formula & symmetry & method & volume [Å³/atom] \\
\hline
HgPtSeS & Cm & hybrid DFT (HSE06) & 25.4 \\